rutile platinum(IV) oxide; DFT (r2SCAN); shortest Pt–O distance 1.98 Å
Au2HfTe3 (space group C2/m), electrons; HSE06+SOC; thermopower S with 1e+18 carriers/cm³ at 900 K -164 μV/K; thermopower S with 1e+19 carriers/cm³ at 900 K -447 μV/K; thermopower S with 1e+20 carriers/cm³ at 900 K -307 μV/K; thermopower S with 1e+21 carriers/cm³ at 900 K -115 μV/K
Zn₄Te₃Se (space group P4̄3m), free holes; r2SCAN+SOC; thermopower S with 1e+18 carriers/cm³ at 900 K 621 μV/K; thermopower S with 1e+19 carriers/cm³ at 900 K 423 μV/K; thermopower S with 1e+20 carriers/cm³ at 900 K 234 μV/K; thermopower S with 1e+21 carriers/cm³ at 900 K 96 μV/K
BeCdSi2P4 (space group I-4); r2SCAN+SOC; thermopower of the undoped material at 900 K assuming DOS-proportional scattering -298 μV/K
PbCo2(HPO3)3 (space group Cm); r2SCAN+U; phonon free energy F_ph(50 K) 112 meV atom⁻¹; phonon free energy F_ph(100 K) 110 meV atom⁻¹; phonon free energy F_ph(200 K) 101 meV atom⁻¹; phonon free energy F_ph(298 K) 85 meV atom⁻¹; phonon free energy F_ph(600 K) 8 meV atom⁻¹; phonon free energy F_ph(1000 K) -143 meV atom⁻¹
LaV₃O₉ (space group C222₁), electron carriers; HSE06+SOC; thermopower S with 1e+18 carriers/cm³ at 600 K -737 μV/K; thermopower S with 1e+19 carriers/cm³ at 600 K -539 μV/K; thermopower S with 1e+20 carriers/cm³ at 600 K -341 μV/K; thermopower S with 1e+21 carriers/cm³ at 600 K -150 μV/K
trirutile lithium hexafluorogermanate; DFT (r2SCAN); one-dimensional rms displacement of Li atoms at 298 K 0.123 Å; one-dimensional rms displacement of Ge atoms at 298 K 0.076 Å; one-dimensional rms displacement of F atoms at 298 K 0.104 Å
BaGeP₂ (space group I4̄2d), T/K = 600; r2SCAN+rVV10; cutoff frequency for 50% of the phonon heat transport in 100 nm grains 47 cm^-1; cutoff frequency for 90% of the phonon heat transport in 100 nm grains 145 cm^-1
Ni₇PdSi₈ (space group P1̄), T/K = 600; DFT (r2SCAN); size of cubic forces relative to harmonic forces in per cent for classical thermal motion 25; 4ph percentage of the scattering rate of heat-carrying modes 5
PbBi₂CdO₆ (space group R3); DFT (r2SCAN) (remark: without LO-TO splitting); highest-frequency Γ mode without LO–TO splitting 550 cm^-1
Ba₂Mg₂B₂TeO₁₀ (space group Cmce); DFT (r2SCAN); electronic dielectric constant 3.24; ionic contribution to the dielectric constant 7.57; refractive index 1.80; double refraction 0.048; below-bandgap Fresnel reflectance 0.082; electronic polarizability α_e 21.3 Å³ per formula unit
Ba₂FeS₃ (space group Pnma), T/K = 300; r2SCAN+rVV10; phonon frequency at which cumulative κ_lat reaches 50% of the total 40 cm^-1; phonon frequency at which cumulative κ_lat reaches 90% of the total 92 cm^-1
AlB2-type YB2 (space group P6/mmm), at 600 K; DFT (r2SCAN); phonon frequency at which cumulative κ_lat reaches 50% of the total 142 cm^-1; phonon frequency at which cumulative κ_lat reaches 90% of the total 406 cm^-1
FeWO₄Cl (space group P4/nmm); r2SCAN+U+rVV10 and HSE06 (remark: has imaginary modes); static dielectric constant 10.2
RhSbTe (space group P2₁3); DFT (r2SCAN); one-dimensional rms displacement of Rh atoms at 0 K 0.032 Å; one-dimensional rms displacement of Sb atoms at 0 K 0.033 Å; one-dimensional rms displacement of Te atoms at 0 K 0.032 Å
AgC₁₂N₂H₈Cl (space group C2); r2SCAN+rVV10 and r2SCAN; stiffness coefficient c44 4.7 GPa; stiffness coefficient c55 7.0 GPa; stiffness coefficient c66 6.9 GPa; stiffness coefficient c15 -8.9 GPa; stiffness coefficient c25 -2.8 GPa; stiffness coefficient c35 -0.8 GPa